First-principles data

Calculations on CoNiGe2Si2 (R-3m) with rev-vdW-DF2 yield a volume of 14.1 Å³/atom.

With r2SCAN-L, we obtain for IrPSe (Pmn21) a volume of 17.4 Å³/atom.